Computed values

beta-mercury sulfide (space group F-43m) was studied in r2SCAN, where its VRH shear modulus G equals 13.85 GPa, its Young's modulus (Voigt–Reuss–Hill average) equals 38.48 GPa, its c11 equals 66.99 GPa, its c12 equals 53.08 GPa, its c44 equals 21.91 GPa and its Poisson's ratio (Voigt–Reuss–Hill average) equals 0.389. As measured, it has a C11 of 81.3 GPa (β, 300 K), a C12 of 62.2 GPa (β, 300 K) and a C44 of 26.4 GPa (β, 300 K).

Within r2SCAN+D3(BJ), GeO8Si3 (space group P2/m) (-2.4% [100] uniaxial strain) is found to have a calculated band-gap energy of 4.30 eV.